First-principles data

ferroelectric orthorhombic hafnium dioxide, Ar interstitial (Ar_i), in the lowest-energy configuration along its migration path; PBEsol (remark: not checked against measurements); V_rel (q = 0) 17.6 Å^3
uncovered (0001) face of cobalt, reacted H2S (split into S (on Co) and 2 × H (on Co)), adsorbate coverage of 1.19 per nm²; r2SCAN on r2SCAN+rVV10 geometries (remark: other products may be lower); work function after adsorption 5.13 eV
hexagonal niobium disilicide (P6222, hexagonal), Ti at the Nb position (TiNb); PBEsol + defect scattering theory (remark: not checked against measurements); direction-averaged residual resistivity per atomic percent in the dilute limit 9.91 μΩ cm per at.%
alpha-cristobalite SiO2 (101) surface carrying 4.9 × 10¹⁴ single silanols/cm², band of the wag of CH2 bonded to C and Si (mixed with the rock of CH3 bonded to C; one mode per cell) at the reacting site after the step O-H* + Si(nPr)(OMe)3 → O-Si(nPr)(OMe)2* + MeOH, A_cell = 1.6 nm²; rev-vdW-DF2 (remark: not checked against measurements; the product may have lower forms); surface-normal component of the infrared intensity per cell 1.2 km/mol
wurtzite GaN with 8.33% Lu on the cation sublattice, (0001) film, 0% biaxial strain, one Ga44Lu4N48 SQS; PBEsol (remark: not checked against measurements); piezoelectric coupling coefficient kt^2 2.8 %
gallium(III) nitride, Ti interstitial (Ti_i), charge +3, spin 1/2, about Cs symmetry, nucleus: Ti with 6 N at 1.83 to 2.68 Å and 5 Ga at 2.46 to 2.58 Å, part of the defect and with the most spin; HSE06 (remark: transition-metal guests' couplings missed their lab check; much of the isotropic part may be the PAW potential's error; the orbital term is left out, and may be large); ⁴⁷Ti Fermi contact term a_iso 40.0 MHz
tetragonal BaTiO3(001) film (space group P4mm) between two short-circuited RuO2-terminated SrRuO3(001) electrodes, 17 cation planes thick, ending in BaO, cubic perovskite SrRuO3 strained to fit the film, abrupt single-domain model, with Sr in place of all the outermost cations at its top interface, polarized toward the top interface; RPBE on r2SCAN+rVV10 geometries (remark: not checked against measurements; sensitive to spin; a band edge may be pinned at the Fermi level); out-of-plane electric field in the film (negative when opposite to the polarization) -2.1 MV/cm
solid Mo(C11H19N2)O2Cl (C11H19N2 has SMILES CC(C)(C)c1cc(C(C)(C)C)[n-]n1), molecular crystal, space group Cc, 4 formula units per primitive cell; rev-vdW-DF2 (remark: this method missed its lab check on differences between like compounds; this functional's sublimation energies depend on the pseudopotentials); sublimation energy excluding zero-point and thermal contributions 112.3 kJ mol⁻¹; ΔH_subl at 298 K (est., static energy less 2RT) 107.4 kJ mol⁻¹; E_coh (relative to isolated molecules at the in-crystal geometry) 123.0 kJ mol⁻¹; energy change on relaxing an isolated molecule from its crystal geometry -10.6 kJ mol⁻¹
a-Si:H supercell of composition H12Si108 (hydrogen atomic fraction 10%), one NH3 molecule; r2SCAN on r2SCAN+rVV10 geometries (remark: not checked against measurements; a learned potential made the glass; for the intact gas, which may also react with the glass; in some cells the gas only turns or shifts at the saddle, or the barrier is only a lower bound for its path, or a lower path may be missing, or the top is approximate, as no saddle converged, or what the saddle joins is unconfirmed, or another electronic state may be lower, or counted from a lower form of the glass); 5-cell median of the bottleneck energy on the easiest diffusion path through the glass, relative to the most stable site 3.90 eV
a-InGaZnO4 (cooling rate 3 K/ps), Ga atom (with a share of the trapped electrons; neighbours O at 1.93, 2.02, 2.04 and 2.09 Å; nearest metal In at 2.76 Å; 3.01 Å from the defect) at interstitial H (charge -1; as a hydroxyl; nearest metals Zn at 2.3 Å, Zn at 2.5 Å, In at 2.6 Å, In at 2.6 Å and Ga at 3.0 Å); LAK ΔSCF on r2SCAN geometries (remark: not checked against measurements; a learned potential made the glass; it may ionize in a larger cell; metals trap two of the electrons, and in HSE06 such forms are almost never as stable as charge +1; without the cell's charged background, about 0.2 eV higher per unit of positive charge); Ga 2p core-level shift (CLS) from the mean Ga binding energy in the pristine film -0.61 eV
the gas-phase dissociative ionization e⁻ + AlMe2(hfac) → AlMe(hfac)⁺ + CH3 + 2 e⁻, hfac: hexafluoroacetylacetonato; r2SCAN-D4//ωB97X-D3(BJ) (remark: not checked against measurements); thermodynamic energy threshold E_thr at 0 K 9.41 eV
monoclinic HZO (Pc, monoclinic), C–F complex (CO–FO), polar orthorhombic polymorph, Hf/Zr ordered in alternate (001) layers, net charge -1, O sites with coordination shells [2 × Hf at 2.12–2.24 Å + 2 × Zr at 2.15–2.26 Å] and [2 × Zr at 2.03–2.16 Å + 1 × Hf at 2.13 Å]; r2SCAN; Bader charge on a single O atom at 3.8 Å from the defect centre -1.34 e; Bader charge on a single O atom at 4.1 Å from the defect centre -1.33 e; Bader charge on a single O atom at 4.7 Å from the defect centre -1.32 e
S substituting for Co at the Σ3 (112)[1-10] symmetric tilt grain boundary in fluorite CoSi2, solute coverage 2.89 atoms/nm²; r2SCAN; shortest S-Co contact 2.24 angstrom; shortest S-Si contact 2.36 angstrom; net atomic charge of the S solute from Bader analysis -1.34 e; normal expansion relative to the clean grain boundary 0.12 angstrom
single Na adatom on freestanding single-layer h-BN with an B-centred tetravacancy (central B and its three neighbours removed); rev-vdW-DF2 on r2SCAN+rVV10 geometries (remark: the same calculation in r2SCAN+rVV10 missed its lab check); binding energy at the global-minimum site with respect to the free atom, positive if bound 0.51 eV; ETS − E_free atom for penetration through the sheet 0.04 eV; ΔE_min (ref. adatom on pristine sheet) -0.36 eV; ETS for penetration vs. adatom on the pristine sheet 0.19 eV
hexagonal Li2Pt (P6/mmm, hexagonal), r²SCAN geometry; r2SCAN + Boltzmann transport with a constant mean free path (remark: not checked against measurements; the lattice has imaginary phonons at 295 K in one or more functionals); transverse ordinary magnetoresistance Δρ/ρ0 (three-axis mean, B × mean free path = 100 T·nm) 0.35 %; transverse ordinary magnetoresistance Δρ/ρ0 (three-axis mean, B × mean free path = 1000 T·nm) 18 %; longitudinal orbital MR (three-axis average, field × mean free path = 100 T nm) 0.15 %; longitudinal orbital MR (three-axis average, field × mean free path = 1000 T nm) 7.6 %
the gas-phase ion-pair formation e⁻ + Mo(CO)3(PH3) → Mo(CO)3⁻ + PH3⁺ + e⁻; PBE0-D3(BJ)//ωB97X-D3(BJ) (remark: not checked against measurements); thermodynamic energy threshold E_thr at 0 K 9.78 eV
amorphous In-Ga-Zn-O (In:Ga:Zn = 1:2:1), Ga atom (bonded to 4 O; 3.03 Å from the defect) at an O vacancy holding two H (charge +2; as one H on metal and a hydroxyl; the missing O was bonded to 1 In, 2 Ga and 1 Zn; nearest metals Zn at 1.8 Å, In at 2.0 Å, Ga at 2.4 Å, Ga at 2.8 Å and Ga at 3.2 Å); HSE06 on r2SCAN geometries (remark: such values missed their lab check; a learned potential made the glass; includes a lasting rearrangement of the glass); ⁷¹Ga QCC (C_Q) 15.5 MHz
gas-phase reaction Ir(CO)3 → Ir(CO)2 + CO; ωB97M(2)//PBE0-D3(BJ) (remark: not checked against measurements; spin-orbit coupling is treated only roughly); ΔH_diss(298 K) of the bond 139.8 kJ mol⁻¹
Pd5 cluster on Ru(0001), lowest-energy structure found, unreacted with the surface; RPBE (remark: the same calculation in r2SCAN+rVV10 missed its lab check; this method wrongly makes the bulk metal magnetic); formation energy per atom with respect to bulk metal -0.17 eV
SiO2-on-Si3N4 structure, Si atom (bonded to 1 N at 1.61 Å and 3 O at 1.62 to 1.83 Å; 1.7 Å from the defect's centre; 1.5 Å into the amorphous SiO2 from the interface) at an O vacancy (charge 0; 1.4 Å into the amorphous SiO2 from the interface) in a stack; PBEsol ΔSCF on HSE06 geometries (remark: atoms' shifts narrowly missed their lab check; one small model of the interface; atoms move off their sites; the frozen core made Si's shifts 12% too large in test molecules; includes this model's interface dipole); EB − ⟨EB⟩ for Si 2p (average taken inside the amorphous Si3N4 without the defect) 0.72 eV; initial-state contribution to the Si 2p core-level shift relative to the mean line position inside defect-free amorphous Si3N4 0.22 eV; final-state relaxation component of the silicon 2p photoemission shift from the average line inside the amorphous Si3N4 before the defect is introduced 0.50 eV
amorphous In-Ga-Zn oxide (In:Ga:Zn = 2:2:1), Zn atom (neighbours O at 1.89, 1.92, 1.95 and 2.09 Å; nearest metal Ga at 2.91 Å; 2.39 Å from the defect) at interstitial H (charge +1; as a hydroxyl; nearest metals Zn at 2.4 Å, Zn at 2.6 Å, In at 2.7 Å, In at 2.7 Å and In at 2.8 Å); r2SCAN (remark: such values missed their lab check; a learned potential made the glass); ⁶⁷Zn quadrupole coupling constant (C_Q) 25.9 MHz; EFG asymmetry parameter η 0.30
bare Mo(110), MoCl5 adsorbed on a full inhibitor layer of butyl(dimethylamino)dimethylsilane (bound by SiMe2(nBu)(NMe2) → SiC8H20N* + ½ H2; 2.0 per nm²), 1.54 nm² cell; r2SCAN+rVV10 (remark: the adsorbed precursor is ionized, so this holds only at about one per cell); minimum Cl(molecule)–H(inhibitor) distance 2.48 angstrom; elevation of the precursor's Mo above the highest non-hydrogen atom of the undisturbed layer -0.4 angstrom; Bader charge of the adsorbate -0.90 e
ZnO (P63mc) at a doping level of 2.6×10²¹ cm⁻³ (6.25% substitution of O by H), neutral dopant in a 3m configuration, repeated periodically, cell clamped at the dopant-free r2SCAN lattice, SO coupling ignored; LAK on r2SCAN geometries (remark: not checked against measurements; another form is close in energy, and other methods may prefer it); VBM shift upon doping, with host-core alignment -0.047 eV; valence-band-edge spectral weight after doping 77 %; projection of the VBM state onto H 0.0 %; ΔEC on doping (host-core aligned) 0.368 eV; remaining spectral weight at the bottom of the conduction band 91 %; CBM weight on H 4.3 %
H/O/TiN(111) with a full O layer on the next-layer N sites and an H:O ratio of 1:3, H sitting on O, TiCl4 adsorbed, slab cell with a surface area of 0.93 nm²; r2SCAN+rVV10 (remark: not checked against measurements); adsorption energy of the intact molecule, negative when bound -0.91 eV
cubic indium(III) phosphide (F-43m, cubic), glide on (111) with slip vector 1/2[1-10], shuffle set, εxx = εyy = +2% with x and y in the slip plane; HSE06 on r2SCAN geometries (remark: not checked against measurements; the cell has little or no gap); γus (normal and lateral relaxation) 1004 mJ/m²
isolated TiO2(001) slab of 10 cation layers cleaved from bulk anatase (I41/amd), before adsorption; r2SCAN+rVV10 (remark: not checked against measurements; these methods wrongly put other TiO2 phases below rutile); E − E_bulk(rutile, P42/mnm) 237.3 meV per cation; excess energy of the underlying bulk polymorph over bulk rutile (P42/mnm) -4.3 meV per cation
amorphous GaZnO_x (Ga/Zn = 5/1), Ga atom (neighbours O at 1.88, 1.93, 1.93 and 2.14 Å; H at 1.55 Å; nearest metal Ga at 2.88 Å; 1.55 Å from the defect) at an O vacancy holding one H (charge -1; as H on metal; the missing O was bonded to 3 Ga; nearest metals Ga at 1.6 Å, Ga at 1.8 Å, Ga at 2.1 Å, Ga at 3.4 Å and Ga at 3.4 Å); r2SCAN (remark: not checked against measurements; a learned potential made the glass; metals trap two of the electrons, and in HSE06 such forms are almost never as stable as charge +1; without the cell's charged background, about 0.2 eV higher per unit of positive charge; with the core hole its sign may differ); Ga 1s binding energy shift in the initial-state approximation, relative to the Ga mean in the pristine film -0.49 eV; Ga 1s BE shift (initial state only, same atom, defective minus pristine) -0.34 eV
porous methylated silica glass (SiCOH) containing two CH3 groups per three Si (modeled by Si27C18O45H54), one Cl2 molecule, deepest energy well in a single cell, centered 3.02 Å from the closest atom of the undisturbed matrix, with a closest contact of 2.69 Å between Cl and O; r2SCAN on r2SCAN+rVV10 geometries (remark: not checked against measurements; the glass is a bond-switching model; for the intact gas, which may also react with the glass); solution energy E_sol (gas-phase reference, negative = bound) -0.22 eV
rhombohedral PZT 50/50 (R3m, rhombohedral), Ta interstitial (Ta_i); HSE06 (remark: this charge state isn't settled); shortest Ta–O bond length, q = -1 2.11 angstrom
cubic platinum (Fm-3m, cubic), (110) surface, bulk cleaved between atomic layers separated by 1.39 Å, 15.3 Å slab, 1×1 in-plane cell, outermost Pt after relaxation; r2SCAN (remark: a lower, probably false magnetic state was set aside); outward displacement from the ideal bulk position -0.14 angstrom; magnitude of the lateral shift from the unrelaxed bulk position 0.00 angstrom; q_Bader -0.03 e; nearest-neighbor Pt-Pt distance 2.677 angstrom
amorphous In-Ga-Zn oxide (In:Ga:Zn = 2:1:1), Ga atom (bonded to 5 O; 3.19 Å from the defect) at interstitial H (charge -1; as H on metal; nearest metals In at 1.9 Å, In at 2.0 Å, Ga at 3.2 Å, Ga at 3.3 Å and In at 3.3 Å); r2SCAN (remark: such values missed their lab check; a learned potential made the glass; usually not the lowest form at this charge); ⁷¹Ga QCC (C_Q) 9.1 MHz; EFG asymmetry parameter η 0.77
amorphous In-Ga-Zn-O (In:Ga:Zn = 4:1:1), In atom (neighbours O at 2.05, 2.14, 2.15, 2.17 and 2.19 Å; nearest metal In at 3.25 Å; 5.21 Å from the defect) at an O vacancy holding one H (charge 0; as H on metal; the missing O was bonded to 3 In and 1 Ga; nearest metals In at 2.1 Å, In at 2.4 Å, Ga at 2.6 Å, In at 3.0 Å and In at 3.0 Å); HSE06 on r2SCAN geometries (remark: a learned potential made the glass; this form is never the stable one in HSE06); s-like net spin within the atom's PAW radius 0.002 electrons; p-projected spin density integrated over the atomic PAW sphere 0.002 electrons; atomic d spin population ρd within the PAW radius 0.001 electrons